Calculated properties

Crystal & Space group & Case & Method & Remark & Result \\
\hline
3-atom Mo cluster on hydroxylated α-Al$_2$O$_3$(0001), with 15.3 bridging OH per nm² & - & unreacted with the surface & GGA-PBEsol & the same calculation in r2SCAN+rVV10 missed its lab check; the flat form isn't level & energy of the heaped or upright form less the flat-lying form -0.03 eV \\
a-SiO$_2$ with an OH site density of 4.1 sites/nm² & - & reaction O-H* + AlMe3 → O-AlMe2* + CH4 (AlMe3 = trimethylaluminium) at a full inhibitor layer of (dimethylamino)trimethylsilane (bound by SiMe3(NMe2) + H* → SiC3H9* + C2H7N; 2.8 per nm²), less one molecule per cell,, 1.45 nm² cell, gas at 10 Pa & transition-state theory on optB88-vdW//r2SCAN+rVV10 & not checked against measurements; one patch of a glass that a learned potential made; the slab has a lower form; with estimated vibrations & Arrhenius parameter E$_a$ for the rate constant from the adsorbed state at 250 °C 0.65 eV; log10 of the rate constant from the adsorbed state in s⁻¹ at 250 °C 6.8; log10 of the back-reaction rate constant in s⁻¹ at 250 °C -12.3; Arrhenius activation energy for desorption of the gaseous product at 250 °C 0.17 eV; log10 of the first-order rate constant for desorption of the gaseous product in s⁻¹ at 250 °C 11.2; log10 of the reaction probability per surface collision at 250 °C -3.3 \\
CoO adsorbed on Co(0001) & - & - & rev-vdW-DF2 & this method missed its lab check on binding energies & Gibbs free energy change on adsorption (harmonic) at 200 °C and 10 Pa -3.28 eV; Gibbs free energy change on adsorption (harmonic) at 300 °C and 10 Pa -3.02 eV; Gibbs free energy change on adsorption (harmonic) at 400 °C and 10 Pa -2.76 eV \\
carbon-depositing step COH* → OH* + C* on silicon-terminated TaSi$_2$(10$\bar{1}$2) & - & - & harmonic transition-state theory on rev-vdW-DF2 & this method missed its lab check on barriers & lg(k$_{fwd}$/s⁻¹) at 200 °C 5.8; lg(k$_{fwd}$/s⁻¹) at 300 °C 7.0; lg(k$_{fwd}$/s⁻¹) at 400 °C 7.8 \\
In-Ga-O in the amorphous phase (In:Ga at. ratio 3:1) & - & O atom (bonded to 1 In and 2 Ga at 1.85 to 2.20 Å), defect-free, quenched sample 3 & r2SCAN with semicore states & such values missed their lab check; a learned potential made the glass & ¹⁷O C_Q 4.46 MHz \\
C54 TiSi2 & Fddd & V migration by the vacancy mechanism, path: the lowest for long-range travel along one line, on Ti's site, paired with a vacancy of Ti & GGA-PBEsol & not checked against measurements & activation barrier for hopping 4.40 eV \\
bare (0001) surface of β-Si$_3$N$_4$ & - & band of the N-C stretch of CH3 bonded to N (mixed with the C-C stretch of CH3 bonded to C; skeletal bend at Si bonded to four N; the lower in wavenumber of 2 such; one mode per cell) at the reacting site after the step Hf(NEtMe)4 → Hf(NEtMe)3* + NEtMe*, 1.5 nm² cell & GGA-PBEsol & not checked against measurements; the product may have lower forms; rough, from few k-points & infrared band strength per cell, summed over the two in-plane axes 23 km/mol \\
monoclinic hafnium oxide & - & V$_{\mathrm{O}}$–N$_{\mathrm{O}}$ complex, charge 0, spin 1/2, on the O site with 4 Hf at a mean 2.20 Å and the O site with 3 Hf at a mean 2.08 Å, about C1 symmetry, nucleus: Hf with 5 O at 2.07 to 2.17 Å and 1 N at 2.12 Å, 4.1 Å from the atom with the most spin & DD-PBE0 on HSE06 geometries & - & net spin within the atom's Voronoi cell 0.171 electrons \\